{"compound": "Ta4InAlC2", "space_group": "P-6m2", "method": "r2SCAN meta-GGA", "Ta 5d PDOS per atom integrated over occupied states": 3.9, "Ta 5d-band center vs. E_F (occupied states) [eV]": -3.59, "In 5s PDOS per atom integrated over occupied states": 1.0, "In 5s-band center vs. E_F (occupied states) [eV]": -6.50, "In 5p PDOS per atom integrated over occupied states": 2.2, "In 5p-band center vs. E_F (occupied states) [eV]": -3.95}
{"compound": "CaNi2Si", "space_group": "No. 166", "method": "r2SCAN meta-GGA", "Ni 3d PDOS per atom integrated over occupied states": 9.0, "Ni 3d-band center vs. E_F (occupied states) [eV]": -2.03, "Si 3p PDOS per atom integrated over occupied states": 3.5, "Si 3p-band center vs. E_F (occupied states) [eV]": -3.60}
{"compound": "La3PdSn3Ge2", "space_group": "No. 189", "method": "r2SCAN meta-GGA", "La 5d PDOS per atom integrated over occupied states": 2.1, "La 5d-band center vs. E_F (occupied states) [eV]": -2.49, "La 4f PDOS per atom integrated over occupied states": 0.2, "La 4f-band center vs. E_F (occupied states) [eV]": -1.76, "Pd 4d PDOS per atom integrated over occupied states": 9.3, "Pd 4d-band center vs. E_F (occupied states) [eV]": -3.49}
{"compound": "Nb3Rh2Ir3", "space_group": "No. 71", "method": "r2SCAN meta-GGA", "Nb 4d PDOS per atom integrated over occupied states": 4.1, "Nb 4d-band center vs. E_F (occupied states) [eV]": -3.02, "Rh 4d PDOS per atom integrated over occupied states": 8.2, "Rh 4d-band center vs. E_F (occupied states) [eV]": -3.01, "Ir 5d PDOS per atom integrated over occupied states": 7.9, "Ir 5d-band center vs. E_F (occupied states) [eV]": -3.34}
{"compound": "MnNi2Pt8", "space_group": "No. 12", "method": "r2SCAN meta-GGA", "Mn 3d PDOS per atom integrated over occupied states": 5.5, "Mn 3d-band center vs. E_F (occupied states) [eV]": -2.85, "Ni 3d PDOS per atom integrated over occupied states": 8.7, "Ni 3d-band center vs. E_F (occupied states) [eV]": -2.15, "Pt 5d PDOS per atom integrated over occupied states": 9.0, "Pt 5d-band center vs. E_F (occupied states) [eV]": -3.49}
{"compound": "protactinium tetrabromide (PaBr4)", "space_group": "No. 141", "method": "r2SCAN+rVV10", "Pa 6d PDOS per atom integrated over occupied states": 2.2, "Pa 5f PDOS per atom integrated over occupied states": 1.8, "mean energy of the filled protactinium 5f states measured from the valence band edge [eV]": -1.20, "Br 4p PDOS per atom integrated over occupied states": 5.2, "mean energy of the filled bromine 4p states measured from the valence band edge [eV]": -3.27}
{"compound": "PdGeSbO6", "space_group": "No. 15", "method": "r2SCAN meta-GGA", "Sb 5s PDOS per atom integrated over occupied states": 0.7, "mean energy of the filled antimony 5s states measured from the valence band edge [eV]": -9.01, "Sb 5p PDOS per atom integrated over occupied states": 1.0, "mean energy of the filled antimony 5p states measured from the valence band edge [eV]": -5.57, "O 2p PDOS per atom integrated over occupied states": 5.0, "mean energy of the filled oxygen 2p states measured from the valence band edge [eV]": -3.70}
{"compound": "Rb2HfCl4F2", "space_group": "No. 12", "method": "r2SCAN+rVV10", "F 2p PDOS per atom integrated over occupied states": 5.6, "mean energy of the filled fluorine 2p states measured from the valence band edge [eV]": -2.86}
{"compound": "Ti5BSb3", "space_group": "No. 193", "method": "r2SCAN meta-GGA", "Ti 3d PDOS per atom integrated over occupied states": 3.1, "Ti 3d-band center vs. E_F (occupied states) [eV]": -2.04, "B 2p PDOS per atom integrated over occupied states": 2.5, "B 2p-band center vs. E_F (occupied states) [eV]": -2.93, "Sb 5s PDOS per atom integrated over occupied states": 1.5, "Sb 5s-band center vs. E_F (occupied states) [eV]": -10.72}
{"compound": "Ca5AgAu4", "space_group": "No. 123", "method": "r2SCAN meta-GGA", "Ag 4d PDOS per atom integrated over occupied states": 9.9, "Ag 4d-band center vs. E_F (occupied states) [eV]": -5.06, "Au 5d PDOS per atom integrated over occupied states": 9.9, "Au 5d-band center vs. E_F (occupied states) [eV]": -4.74}
{"compound": "DyNi10Si2", "space_group": "No. 129", "method": "r2SCAN meta-GGA", "Dy 5d PDOS per atom integrated over occupied states": 2.4, "Dy 5d-band center vs. E_F (occupied states) [eV]": -3.06, "Ni 3d PDOS per atom integrated over occupied states": 8.9, "Ni 3d-band center vs. E_F (occupied states) [eV]": -2.00, "Si 3p PDOS per atom integrated over occupied states": 3.1, "Si 3p-band center vs. E_F (occupied states) [eV]": -4.81}
{"compound": "Ag2HgSeCl2", "space_group": "No. 36", "method": "r2SCAN+rVV10", "Ag 4d PDOS per atom integrated over occupied states": 9.9, "mean energy of the filled silver 4d states measured from the valence band edge [eV]": -2.46, "Hg 5d PDOS per atom integrated over occupied states": 9.9, "mean energy of the filled mercury 5d states measured from the valence band edge [eV]": -6.77, "Se 4p PDOS per atom integrated over occupied states": 4.7, "mean energy of the filled selenium 4p states measured from the valence band edge [eV]": -2.84}
{"compound": "Pd9Zn2Bi", "space_group": "P4/mmm", "method": "r2SCAN meta-GGA", "Pd 4d PDOS per atom integrated over occupied states": 9.4, "Pd 4d-band center vs. E_F (occupied states) [eV]": -2.59, "Zn 3d PDOS per atom integrated over occupied states": 10, "Zn 3d-band center vs. E_F (occupied states) [eV]": -6.89, "Bi 6s PDOS per atom integrated over occupied states": 1.8, "Bi 6s-band center vs. E_F (occupied states) [eV]": -11.03}
{"compound": "BaCuSn2", "space_group": "No. 65", "method": "r2SCAN meta-GGA", "Ba 5p PDOS per atom integrated over occupied states": 6.0, "Ba 5p-band center vs. E_F (occupied states) [eV]": -13.51, "Cu 3d PDOS per atom integrated over occupied states": 9.8, "Cu 3d-band center vs. E_F (occupied states) [eV]": -2.99, "Sn 5s PDOS per atom integrated over occupied states": 1.6, "Sn 5s-band center vs. E_F (occupied states) [eV]": -7.16}
{"compound": "K2Au2SnS4", "space_group": "P-1", "method": "r2SCAN+rVV10", "K 3p PDOS per atom integrated over occupied states": 6.0, "mean energy of the filled potassium 3p states measured from the valence band edge [eV]": -13.21, "Au 5d PDOS per atom integrated over occupied states": 9.6, "mean energy of the filled gold 5d states measured from the valence band edge [eV]": -2.88, "Sn 5s PDOS per atom integrated over occupied states": 1.2, "mean energy of the filled tin 5s states measured from the valence band edge [eV]": -8.27}
{"compound": "La2Ag2Ga3", "space_group": "No. 12", "method": "r2SCAN meta-GGA", "Ga 4s PDOS per atom integrated over occupied states": 1.1, "Ga 4s-band center vs. E_F (occupied states) [eV]": -6.42, "Ga 4p PDOS per atom integrated over occupied states": 2.3, "Ga 4p-band center vs. E_F (occupied states) [eV]": -2.52}